Simulation summary

CrMo2N3 (P-3m1), on the lattice of WMo2N3 by DFT-LDA (remark: doubtful) → density of states within about 0.4 eV of the Fermi level 0.663 states/eV per atom
ordered Pt3Li3ZnSn0.5Ge0.5 (Fmm2, no. 42) by MS2 → density of states within about 0.4 eV of the Fermi level 0.388 states/eV per atom
CuFe6Sn4 (R-3m, no. 166), external pressure of 20 GPa by RPBE → density of states within about 0.4 eV of the Fermi level 0.637 states/eV per atom, spin polarisation near the Fermi level -29.98 %, largest spin moment on one atom 1.952 μB
TiNb3O8 (Immm), -3% biaxial strain in the (001) plane by DFT (PBEsol) → density of states within about 0.4 eV of the Fermi level 0.406 states/eV per atom, energy relative to the unstrained cell 37.43 meV/atom, mean in-plane stress, positive in tension -18.72 GPa
Bi (C2/m) by PBE+SOC → density of states within about 0.4 eV of the Fermi level 0.599 states/eV per atom
Nb4Ru8TaTi3 (P4mm, no. 99), biaxially strained by +1% in the (100) plane by r2SCAN meta-GGA → density of states within about 0.4 eV of the Fermi level 0.712 states/eV per atom, mean in-plane stress, positive in tension 4.386 GPa
Co3Ni2Si10 (C2/m), +4.5% shear strain between [100] and [010] by DFT-LDA → density of states within about 0.4 eV of the Fermi level 0.205 states/eV per atom, energy relative to the unstrained cell 4.401 meV/atom, shear stress 2.654 GPa
LaSb (I4/mmm), on the lattice of NdSb by DFT (PBEsol) → density of states within about 0.4 eV of the Fermi level 0.215 states/eV per atom